DFT results

PBEsol gives a (11-20) slab of ZnHgSe2 (P3m1) (4.1-Å-thick slab) an ionization potential (IP) of 5.81 eV.
r2SCAN predicts that a neutral O interstitial in theta-TaN (P-6m2) (36-atom cell) has a D(E) averaged from about 0.4 eV below to about 0.4 eV above E_F of 0.034 states/eV per atom.
PBEsol predicts that a (11-20) slab of CdMgSTe (P3m1) (4.3-Å-thick slab) has a calculated minimum direct energy gap of 2.733 eV.
LDA predicts that a (0001) slab of GaRu3 (P6_3/mmc) (10.8-Å-thick slab) (remark: doubtful: it includes the strain energy of another functional's geometry) has an E_surf of 2.10 J m-2.
r2SCAN gives neutral antisite selenium on the cadmium sublattice (SeCd) in Cd2SSe (P-4m2) (32 atoms per supercell, pure elements as reference) a formation energy of 3.25 eV.
r2SCAN gives a (001) slab of wolframite indium orthotantalate (P2/c) (7.8-Å-thick slab) an EA of 3.65 eV.
PBEsol predicts that cubic perovskite SrFeO3 (Pm-3m) has a D(E) averaged from about 0.4 eV below to about 0.4 eV above E_F of 0.248 states/eV per atom, a near-E_F spin polarization of -34.73 % and a largest on-site spin moment of 2.687 μB. Experiment gives it an ordered moment of 2.7 μB (perovskite, for Fe, 77 K, helical spin structure).
MS2 predicts that the (11-20) surface of wurtzite AlAs (P63mc) (4.0 Å film) has an EA of 3.64 eV. Measurements on AlAs (zincblende, F-43m) find an electron affinity of 3.5 eV (298 K).
RPBE gives a two-dimensional structure of NbAlN2Br2 (Pm) (thickness 1 layer) (remark: doubtful) an EA of 4.42 eV.
rVV10 predicts that MoSnZr2Te8 (P2/m) (remark: not the ground state) has a D(E) averaged from about 0.4 eV below to about 0.4 eV above E_F of 0.541 states/eV per atom, a near-E_F spin polarization of 14.46 % and a largest on-site spin moment of 0.729 μB.
PBEsol gives C substituting for N in willemite-II Si3N4 (I-43d) (1 in 16) a lattice parameter a of 6.483 angstrom, a mean distance between the dopant and its 3 nearest neighbours of 1.823 angstrom and a ΔV/V (per-atom volumes) of 1.177 %.
MACE-MPA-0 (machine-learned potential) predicts that a (001) slab of Co2MoB4 (Immm) (6.2-Å-thick slab) has an E_surf of 2.46 J m-2.